Within r2SCAN+rVV10, C26H36MnN2O14 [P-1] is found to have a hole mass (at 2° from b) of 20 m_e.
Within DFT-r2SCAN, Sr2Pd3Zn4Ga [P-4m2] is found to have an interband ε2 (0.5 eV) of 58, an interband ε2 (0.75 eV) of 57, an interband ε2 (1 eV) of 42, an interband ε2 (1.25 eV) of 24, an interband ε2 (1.5 eV) of 25 and an interband ε2 (2 eV) of 14.